Calculated properties

According to HSE06, the N-N pair (NO–NO) in alpha-quartz silica (P3221) (charge +1, spin 1/2, about C1 symmetry, nucleus: N with 1 N at 1.38 Å and 2 Si at 1.81 to 1.87 Å, part of the defect and with the most spin) has an isotropic ¹⁴N hfcc of 21.9 MHz, a ¹⁴N dipolar HFCC A_dip (A∥ = A_iso + 2A_dip) of 24.8 MHz, a ¹⁴N nuclear quadrupole coupling constant of 3.88 MHz, an asymmetry parameter of the electric-field-gradient (EFG) tensor of 0.50, an atomic spin population (Voronoi partitioning) of 0.458 electrons and a s-orbital spin population in the atom's PAW sphere of 0.013 electrons.

According to HSE06, F at an interstitial site (F(i)) in InGaZnO4 (IGZO) (P2/m) (Ga and Zn ordered in rows, charge 0, spin 1/2, about Cs symmetry, nucleus: Ga with 5 O at 1.90 to 2.00 Å, 2.0 Å from the atom with the most spin) (remark: the isotropic part lacks core polarization) has a ⁶⁹Ga principal hyperfine coupling constant (smallest in magnitude) of -113 MHz, an intermediate-magnitude principal value of the ⁶⁹Ga hyperfine tensor of -116 MHz and a largest-magnitude principal value of the ⁶⁹Ga hyperfine tensor of -123 MHz.

At the LAK on r2SCAN geometries level, an In atom (with a share of the trapped electrons; neighbours O at 2.24, 2.30, 2.51 and 2.54 Å; nearest metal Ga at 3.23 Å; 3.88 Å from the defect) at interstitial H (charge -1; as a hydroxyl; nearest metals Ga at 2.4 Å, In at 2.6 Å, In at 2.7 Å, Ga at 2.8 Å and Ga at 2.9 Å) in a-InGaO (In:Ga = 1:1) (remark: such values missed their lab check, which had only other elements; a learned potential made the glass; the structure isn't a minimum in HSE06; metals trap two of the electrons, and in HSE06 such forms are almost never as stable as charge +1; includes a lasting rearrangement of the glass; the sign means little, as η is near 1) shows a ¹¹⁵In C_Q of 284 MHz and an EFG tensor asymmetry of 0.93.

At the transition-state theory on r2SCAN+rVV10 level, an isolated Cu adatom on Mo(110) with 25% Ag in the top layer (remark: not checked against measurements; the added element's arrangement is assumed) shows a hopping rate per path in the easiest direction at 25 °C of 220 s⁻¹, a hopping rate per path in the easiest direction at 100 °C of 22000 s⁻¹, a hopping rate per path in the easiest direction at 250 °C of 4.3e+06 s⁻¹ and a hopping rate per path in the easiest direction at 400 °C of 8e+07 s⁻¹.

At the LDA on r2SCAN+rVV10 geometries level, a free-standing (010) film of 8 cation layers cut from antipolar orthorhombic (Pbca) HfO2 (indexed on a 10.0 × 5.2 × 5.0 Å cell, bare) (remark: not checked against measurements) shows a surface energy σ (mean of both faces) of 2.04 J/m2, a ΔE_tot w.r.t. the bulk P21/c phase of 428.6 meV per cation, a bulk energy of the parent phase with respect to monoclinic P21/c bulk of 28.9 meV per cation and an absolute difference in E_vac between the top and bottom surfaces of 0.00 eV.

At the ωB97M-V//PBE0-D3(BJ) level, the gas-phase reaction cyclo[CH(SiH3)CHCHCHCH] → CpH + SiH2 (remark: not checked against measurements) shows a reaction enthalpy at 298 K of 238.8 kJ/mol.

According to rev-vdW-DF2, surface decomposition of Nb(CH3)* to Nb(CH2)* + H* on the Si termination of NbSi2(10-12) (remark: this method missed its lab check; the barrier may be too low, as DFT didn't follow the whole path) has a reaction barrier measured from the adsorbed reactant of 1.12 eV.

According to ωB97M-V//ωB97X-D3(BJ), the gas-phase protolysis MoCp(CO)2(NO) + HCl → MoCl(CO)2(NO) + CpH (remark: this method missed its lab check on transition metals' reaction enthalpies) has an enthalpy of reaction at 298 K of 104.3 kJ/mol, a reaction Gibbs free energy (T = 100 °C, p = 1 bar) of 90.0 kJ/mol, a reaction Gibbs free energy (T = 200 °C, p = 1 bar) of 86.2 kJ/mol, a reaction Gibbs free energy (T = 300 °C, p = 1 bar) of 82.6 kJ/mol and a reaction Gibbs free energy (T = 400 °C, p = 1 bar) of 79.1 kJ/mol.

According to PBE0-D3(BJ)//ωB97X-D3(BJ), the gas-phase dissociative ionization e⁻ + Zn(tBu)2 → Zn(tBu)⁺ + tBu + 2 e⁻ (remark: not checked against measurements) has a thermochemical threshold E_th(0 K) of 8.75 eV.

According to dielectric-dependent r2SCAN hybrid on r2SCAN geometries, the 90° partial dislocation of Shockley type in SiC (silicon carbide) (F-43m) (Burgers vector 1/6⟨112⟩, line along ⟨110⟩, glide plane (111), core structure: glide set, with the single-period reconstruction, dipole array with cores 15 Å apart) (remark: not checked against measurements) has a total energy per unit length of dislocation line, E_core + E_el + E_SF, C/Si core average of 1.456 eV/Å.

According to LC-ωPBE-D3(BJ)/SMD//B3LYP-D4, the aqueous cleavage of the Si-H bond of SiH(SiH3)2-H (a cluster model of silicon) by water (helped by ethylenediamine) (with 3 extra explicit water molecules and 1 M etchant, via an associative route) (remark: this method missed its lab check) has a free energy of activation ΔG_act (25 °C, max. rise from reactants or any prior minimum) of 82.1 kJ/mol and a log10 of the pseudo-first-order Eyring rate constant per bond in s⁻¹ at 25 °C and 1 mol/L etchant of -1.6.

According to RPBE//r2SCAN+rVV10, the reaction Al* + F* + HI(g) → AlI* + HF(g) at a top Al atom (originally bonded to 4 F and 2 O) on a-AlOF (reconstructed surface, 1.39 nm² cell) (remark: not checked against measurements; one site of one small amorphous model) has a reaction energy of ligand uptake of 0.65 eV.

According to PBEsol, Mn solute at the (11-23)[1-100] STGB in hcp Ru (1.21 solutes per nm² of boundary) (remark: the same calculation in r2SCAN missed its lab check) has a lowest segregation energy E_seg,min with respect to the most stable solute site in bulk Ru (negative if bound) of -0.20 eV.

At the rev-vdW-DF2 level, monolayer H-MoTe2 on a polar monolayer of α-In2Se3 (2×2 on √3×√3 cells, rotated by 30°, the polar layer strained to fit, the polar layer's dipole towards H-MoTe2, which lies on its fourfold side) (remark: not checked against measurements) shows a valence band offset (H-MoTe2's edge minus the polar layer's) of 0.165 eV and a valence band edge of H-MoTe2 relative to the vacuum below the polar layer of -6.328 eV.

At the PBEsol level, Ag_3 cluster adsorbed on Cu(100) (lowest-energy isomer identified, without surface reaction) (remark: the same calculation in r2SCAN+rVV10 missed its lab check) shows an energy gain per atom on clustering of isolated adatoms (positive if clustering is favorable) of 0.17 eV, an energy cost of splitting off one atom as an isolated adatom of 0.28 eV, a formation energy per atom relative to the bulk metal of 0.15 eV and an E_b/n relative to isolated gas-phase atoms (positive = bound) of 2.94 eV.

According to BEEF-vdW on rescaled rev-vdW-DF2 geometries, Ge substituting for one Sc atom at a depth of 2.6 Å in Sc-terminated ScSi(010) (axes c < a < b) (remark: the same calculation in rev-vdW-DF2 missed its lab check on pure metals; run without spin, though it may be magnetic) has an E_f(Ge_Sc) with respect to solid Ge and Sc of 2.96 eV.

According to ωB97X-D3(BJ), gaseous MgCl(NCO)⁺ (doublet, cation of: chloro(isocyanato)magnesium) has a zero-point vibrational energy of 0.353 eV, a lowest harmonic wavenumber ν̃_min of 34 cm^-1 and a largest harmonic wavenumber of 1938 cm^-1.

At the r2SCAN+rVV10 level, dicobalt hexacarbonyl tert-butylacetylene adsorbed on Si(111), with one H on each top Si atom (0.87 intact molecules per nm²) shows a smallest interatomic distance between non-bonded adsorbate H and surface Si atoms of 2.99 angstrom.

According to ωB97M-V//ωB97X-D3(BJ), the gas-phase ion-pair formation e⁻ + SnH2(NMe2) → SnH(NMe2)⁺ + H⁻ + e⁻ (remark: not checked against measurements) has a thermochemical threshold E_th(0 K) of 8.45 eV.

According to DD-RSH-CAM, C at an interstitial site (C(i)) in cubic zinc telluride (remark: a lower state may be missing; a charge may not be stable; this method missed its lab check) has a highest stable charge state of 2 e.

According to optB88-vdW//rev-vdW-DF2, the acetylacetonate detachment step Al(C5H7O2)I* → AlI* + C5H7O2* on RhAl(110) (Al/Rh-terminated) (acac: acetylacetonate) (remark: this method puts whole depositions too far uphill; a pose with a barely broken bond is lower) has a reaction energy with each species adsorbed separately of 1.22 eV.

At the ωB97M-V/SMD//B3LYP-D4 level, the first intermediate in the aqueous cleavage of the Si-N bond of Si(NH2)3-NHSiF3 (a cluster model of silicon nitride) by water (3 further explicit waters, in pure water, associative path; at this point: adduct) shows a bond order (Wiberg) of the Si–N linkage to the departing fragment of 0.66, a partial charge on the central Si from IAO population analysis of 1.72 e, an IAO partial charge of the leaving nitrogen atom of -1.26 e and a Si–O Wiberg index for the newly created bond of 0.34.

At the PBEsol ΔSCF on r2SCAN+rVV10 geometries level, a Si atom (bonded to 3 H and N; one of 3 alike) of gaseous trisilylamine (SiH3(NSi2H6)) (single molecule in vacuum) shows a Si 2p3/2 CEBE (vs. vacuum, calibrated to one measured line) of 107.11 eV and a Si 2p3/2 binding energy shift relative to Si bonded to 4 H in gas-phase SiH4 of 0.01 eV.

According to a collision-limit estimate on r2SCAN-D4//PBE0-D3(BJ), the gas-phase reaction VO(OEt)3 → VO(OEt)2 + OEt (remark: not checked against measurements) has a log10 of the upper limit to the high-pressure-limit rate constant (s⁻¹) at 200 °C of -20.6, a log10 of the upper limit to the high-pressure-limit rate constant (s⁻¹) at 300 °C of -13.5 and a log10 of the upper limit to the high-pressure-limit rate constant (s⁻¹) at 400 °C of -8.5.